Computed values

1. Cd<sub>5</sub>ZnS<sub>5</sub>Te (space group P3m1, No. 156), Hg<sub>Cd</sub> defect (site 3 of 5), 1 in 20: HSE (remark: doubtful: it includes the strain energy of another functional's geometry) substitution energy 1.1 eV
2. AuCu<sub>2</sub>Zn (space group P4/mmm, No. 123), Li<sub>Zn</sub> defect, 1 in 8: PET-OMAD-S (machine-learned potential) substitution energy -0.3 eV
3. (100)-oriented PdCo<sub>2</sub>Ge<sub>2</sub> surface (space group P4/mbm, No. 127), 10.2 Å film: DFT-LDA (remark: doubtful: it includes the strain energy of another functional's geometry) surface formation energy 2.5 J/m^2
4. Co<sub>4</sub>Al<sub>3</sub>Ge (space group Pmmm, No. 47), Rh<sub>Co</sub> defect (next to 8 Al), 1 in 16: HSE electronic density of states near the Fermi level (within about 0.4 eV) 0.274 states/eV per atom, DOS spin polarization near E<sub>F</sub> 1.26 %, net magnetic moment of the simulation cell (spin only) 10.75 μ_B, maximum spin magnetic moment on a single atom 1.030 μ_B
5. TaV<sub>5</sub>Nb (space group P-1, No. 2): r²SCAN ρ 8.528 g/cm^3, mean nearest-neighbour (NN) spacing 2.552 Å, cell parameter a 5.374 Å, unit cell dimension b 6.842 Å, c 6.900 Å, Ta–neighbour distance averaged over the 8 closest atoms 2.710 Å
6. Al4P2AsSb (space group P3m1), (11-20) surface, 4.0 Å film: BEEF-vdW (remark: doubtful: it includes the strain energy of another functional's geometry) surface formation energy 0.6 J/m^2
7. Sr2OI2 (space group Ibam), Br substituting for I, 1 in 12: GGA-PBEsol calculated maximum bandgap in the neighbourhood of the Fermi energy 3.200 eV, calculated E<sub>gap</sub> (HOMO-LUMO) 3.200 eV
8. YSc<sub>4</sub>Hf (space group Amm2, No. 38), Ta<sub>Y</sub> defect, 1 in 6: HSE (remark: doubtful: it includes the strain energy of another functional's geometry) substitution energy 0.5 eV
9. Ta4Cr, (100) film, about 7 Å thick ({210} on the underlying cubic axes), with V for the outermost Ta: GGA-PBEsol (remark: doubtful) net spin moment 0.2 μB per atom
10. Cs<sub>2</sub>MgSnTe<sub>4</sub> (space group I-42m, No. 121), Rb<sub>Cs</sub> defect, 1 in 8: GGA-PBEsol substitution energy 0.1 eV
11. cesium strontium bromide (CsSrBr<sub>3</sub>) (space group R-3, No. 148), (11-20) facet, 8.1 Å film: BLYP calculated lowest direct bandgap 4.567 eV
12. NbV3Rh4In2 (space group Amm2): r²SCAN heat of formation -0.4 eV per atom
13. LaSi (space group P21/m): r²SCAN electronic density of states near the Fermi level (within about 0.4 eV) 0.769 states/eV per atom
14. Ti<sub>2</sub>Sn (space group P6<sub>3</sub>/mmc, No. 194), Si<sub>Ti</sub> defect (11-fold site), 1 in 24: HISS electronic density of states near the Fermi level (within about 0.4 eV) 0.424 states/eV per atom
15. Nb<sub>4</sub>AuZnC<sub>2</sub> (space group P-6m2, No. 187), neutral C<sub>i</sub> defect, 32-atom cell, from the pure elements: BLYP (remark: doubtful: it includes the strain energy of another functional's geometry) energy of formation 1.2 eV
16. Ba2Pd4Sn3Bi (space group P-4m2), Cd substituting for Sn (4-fold site), 1 in 9: GGA-PBEsol electronic density of states near the Fermi level (within about 0.4 eV) 0.530 states/eV per atom
17. Ta10Ge7 (space group P-31m), (10-10) surface, 13.4 Å film: PET-MAD-S 1.6 (machine-learned potential) surface formation energy 2.1 J/m^2
18. (001)-oriented CaNiGa<sub>2</sub> surface (space group Cmcm, No. 63), 13.8 Å film: optPBE-vdW electronic density of states near the Fermi level (within about 0.2 eV) 0.544 states/eV per atom
19. ScGaAlInN<sub>4</sub> (space group Pm, No. 6): HSE calculated maximum bandgap in the neighbourhood of the Fermi energy 2.973 eV, calculated E<sub>gap</sub> (HOMO-LUMO) 2.973 eV
20. (001)-oriented ScBiO<sub>3</sub> surface (space group P2<sub>1</sub>/c, No. 14), 7.5 Å film: GGA-PBEsol calculated E<sub>gap</sub> 3.1 eV
21. La<sub>2</sub>Pt<sub>3</sub>NiIn<sub>2</sub> (space group P3m1, No. 156): GGA-PBEsol bulk elastic modulus 99 GPa
22. Al<sub>2</sub>GeTe (space group I-42d, No. 122): HSE (remark: doubtful) CBM effective mass 0.33 mₑ
23. CdZn<sub>2</sub>S<sub>3</sub> (space group P31m, No. 157): r2SCAN+D3(BJ)-ATM volume per atom 21 Å^3/atom
24. Pd3NiS4 (space group P42/m), neutral S vacancy, 32-atom cell, from the pure elements: HSE (remark: doubtful: it includes the strain energy of another functional's geometry) energy of formation 3.4 eV
25. Rb<sub>2</sub>NaCrCl<sub>6</sub> (space group Fm-3m, No. 225), vanadium atom occupying a Cr lattice site, 1 in 4: BEEF-vdW (remark: doubtful: it includes the strain energy of another functional's geometry) substitution energy -0.3 eV
26. Sn7ZnO8 (space group Amm2), neutral Sn vacancy (site 1 of 5), 32-atom cell, from the pure elements: PET-OMat-S+D3(BJ) (machine-learned potential) energy of formation 2.8 eV
27. alpha-dibismuth tritelluride, Na<sub>Bi</sub> defect, 1 in 14: HSE calculated maximum bandgap in the neighbourhood of the Fermi energy 0.881 eV; vs expt.: undoped Bi2Te3 (R-3m): band gap = 0.14 eV (300 K, optical absorption)
28. HfMnO4 (space group P2/c): DD-r2SCANH (remark: not the ground state) calculated maximum bandgap in the neighbourhood of the Fermi energy 2.489 eV, calculated E<sub>gap</sub> (HOMO-LUMO) 2.489 eV, maximum spin magnetic moment on a single atom 2.667 μ_B
29. Na<sub>2</sub>MgH<sub>4</sub>Se<sub>2</sub>O<sub>10</sub> (space group P-1, No. 2), Ca<sub>Na</sub> defect, 1 in 4: r²SCAN net magnetic moment of the simulation cell (spin only) 1 μ_B, maximum spin magnetic moment on a single atom 0.391 μ_B
30. CrMnIrSi (space group F-43m, No. 216), Ni<sub>Si</sub> defect, 1 in 8: PET-OMat-S (machine-learned potential) substitution energy 1.5 eV
31. HgTl2SnI4 (space group C2/m), (010) surface, 9.3 Å film: HSE ionization potential (IP) 5.9 eV
32. Yb2Pd2In (space group P4/mbm), neutral Yb vacancy, 40-atom cell, from the pure elements: GGA-PBEsol energy of formation 3.1 eV